HISS predicts that a carbon–vacancy defect pair (C_Si–V_N) in β-Si3N4 (3-fold Si-coordinated N site, mean distance 1.73 Å, total magnetic moment 0 μB for q = +3 and 1 μB for q = +2) (remark: one charge is never the lowest (negative U); this method missed its lab check) has a transition level ε(+3/+2) measured from the VBM of 1.80 eV and a transition level ε(+3/+2) measured down from the CBM of 4.82 eV.